Computed values

According to harmonic transition-state theory on optB88-vdW//rev-vdW-DF2, the reaction Ir(C2H4)2(acac)* + O* → Ir(CH3C(O)CHC(CH2)O)(C2H4)2* + OH* on Ir(100) (acac: acetylacetonate) (remark: the same calculation in rev-vdW-DF2 missed its lab check on barriers) has a log10 of the site-normalized forward rate constant in s⁻¹ at unit coverages, 200 °C of 5.4, a log10 of the site-normalized forward rate constant in s⁻¹ at unit coverages, 300 °C of 6.5 and a log10 of the site-normalized forward rate constant in s⁻¹ at unit coverages, 400 °C of 7.2. At the harmonic transition-state theory on RPBE//rev-vdW-DF2 level, the reaction CH3OH* → CH3* + OH* on Mo(321) precovered with 2.7 CH2CHCH2 per nm² (1.11 nm² cell) (remark: a structure isn't fully relaxed; the reactant is unbound in this method, so this means little) shows a log₁₀ of the forward rate constant kf (s⁻¹) at 200 °C of 7.3, a log₁₀ of the forward rate constant kf (s⁻¹) at 300 °C of 8.6 and a log₁₀ of the forward rate constant kf (s⁻¹) at 400 °C of 9.6. According to harmonic transition-state theory on optB88-vdW//rev-vdW-DF2, the reaction Ru(CH2CHCH2)2(cod)* + O* → Ru(CH2CHCH2)(CH2CCH2)(cod)* + OH* on Ru(0001) precovered with 7.5 O per nm² (1.59 nm² cell, cod: 1,5-cyclooctadiene) (remark: the same calculation in rev-vdW-DF2 missed its lab check on clean surfaces' barriers; may be too fast, as any rise to the separated fragments isn't counted) has a log10 of the site-normalized forward rate constant in s⁻¹ at unit coverages, 200 °C of -3.1, a log10 of the site-normalized forward rate constant in s⁻¹ at unit coverages, 300 °C of -0.3 and a log10 of the site-normalized forward rate constant in s⁻¹ at unit coverages, 400 °C of 1.6. According to harmonic transition-state theory on rev-vdW-DF2, the reaction Rh(CH2CHCHCH2)(Cp)* → Rh(CH2CHCHCH2)* + (Cp)* on Rh(211) precovered with 11.2 H per nm² (1.78 nm² cell) (remark: this method missed its lab check on clean surfaces' barriers; may be too fast, as any rise to the separated fragments isn't counted) has a log₁₀ of the forward rate constant kf (s⁻¹) at 200 °C of 10.2, a log₁₀ of the forward rate constant kf (s⁻¹) at 300 °C of 10.7, a log₁₀ of the forward rate constant kf (s⁻¹) at 400 °C of 11.2 and a log10 of the reactive sticking probability at 300 °C, assuming no blocking by the layer of 0.0.